Computed values

In6P4SbAs (P2)
functional: DFT (r2SCAN)
a-axis lattice constant: 6.050 angstrom
length of lattice vector b: 6.052 angstrom
cell parameter along the c axis: 9.547 angstrom

GaY2N3 (P3m1), S substituting for N (next to 4 Y), 1 in 12
functional: DFT (PBEsol)
a-axis lattice constant: 3.598 angstrom
cell parameter along the c axis: 8.710 angstrom
average distance from the impurity site to the 4 nearest atoms: 2.664 angstrom
per-atom volume change ΔV/V<sub>0</sub>: 3.586 %

CoNiB2 (Amm2)
functional: DFT (PBEsol)
a-axis lattice constant: 2.975 angstrom
length of lattice vector b: 2.873 angstrom
cell parameter along the c axis: 7.213 angstrom
crystal density: 7.501 g/cc
average distance from each atom to its closest neighbor: 1.932 angstrom
shortest interatomic distance: 1.806 angstrom

GeSi3 (P1), As substituting for Ge (site 1 of 3), 1 in 6
functional: DFT (PBEsol)
a-axis lattice constant: 3.882 angstrom
length of lattice vector b: 6.734 angstrom
cell parameter along the c axis: 10.26 angstrom
average distance from the impurity site to the 4 nearest atoms: 2.440 angstrom
per-atom volume change ΔV/V<sub>0</sub>: -0.348 %

tetragonal Al<sub>2</sub>Ir (No. 123)
functional: DFT (PBE)
a-axis lattice constant: 4.286 angstrom
cell parameter along the c axis: 2.815 angstrom

monoclinic ordered Ge<sub>0.625</sub>Sn<sub>0.375</sub> (No. 6), substitutional gallium on the tin site (Ga<sub>Sn</sub>) (site 3 of 3), 8.33% Ga
functional: DFT (PBEsol)
a-axis lattice constant: 6.961 angstrom
length of lattice vector b: 4.199 angstrom
cell parameter along the c axis: 7.291 angstrom
average distance from the impurity site to the 4 nearest atoms: 2.476 angstrom
per-atom volume change ΔV/V<sub>0</sub>: -1.577 %

TaWSe3Te (P3m1)
functional: rVV10
a-axis lattice constant: 3.486 angstrom
cell parameter along the c axis: 13.32 angstrom

hexagonal ordered W<sub>0.5</sub>Mo<sub>0.5</sub>Co<sub>3</sub> (No. 187), substitutional nickel on the cobalt site (Ni<sub>Co</sub>) (site 1 of 2), 16.7% Ni
functional: DFT (PBE)
a-axis lattice constant: 5.115 angstrom
cell parameter along the c axis: 4.093 angstrom
average distance from the impurity site to the 12 nearest atoms: 2.538 angstrom
per-atom volume change ΔV/V<sub>0</sub>: 0.386 %